Compound	Symmetry	Case	Theory	Remark	Result
tetragonal Ga2In2BAs5	I-4m2, no. 119	-	PBEsol+D3(BJ)	doubtful: it includes the strain energy of another functional's geometry	formation enthalpy 0.01 eV atom⁻¹
rhombohedral MoLi2NaF6	R-3, no. 148	-	DFT (PBEsol)	-	stiffness matrix element C44 22.57 GPa; largest atomic spin magnetic moment 1.917 μ_B; polycrystalline Poisson's ratio ν (Hill average) 0.314; polycrystalline longitudinal sound velocity 5.025 km s⁻¹; transverse elastic wave velocity in the polycrystal 2.616 km s⁻¹; Debye temperature (elastic) 380.2 K
hexagonal Ag3Ti	P63/mmc, no. 194	(0001) in-plane biaxial strain of -1%	hybrid DFT (HSE06)	-	net magnetic moment μ 0.51 μ_B/atom
hexagonal Mn2CSb	P63/mmc, no. 194	-	DFT (r2SCAN)	-	net magnetic moment μ 1.31 μ_B/atom
hexagonal PbInSb	P63mc, no. 186	-	hybrid DFT (HSE06)	-	theoretical bandgap 0.00 eV
cubic AlTiIrNb	F-43m, no. 216	-	HISS	not the ground state	D(E) averaged from about 0.2 eV below to about 0.2 eV above EF 0.029 states/eV per atom; near-EF spin polarization 95.95 %; largest atomic spin magnetic moment 1.853 μ_B
tetragonal In2PdHf	P4/mmm, no. 123	-	DFT (r2SCAN)	-	D(E) averaged from about 0.2 eV below to about 0.2 eV above EF 0.344 states/eV per atom; average vF 6.692 10⁵ m/s; Drude ħω_p (rms average over x, y and z) 4.985 eV; free-carrier plasma energy in the ab plane 4.740 eV; bare c-axis plasma frequency ωp,c 5.441 eV; directionally averaged resistivity–mean free path product 15.31 10⁻¹⁶ Ω m²
orthorhombic AlIn3P3As	Amm2, no. 38	-	DFT (PBEsol)	-	theoretical bandgap 0.86 eV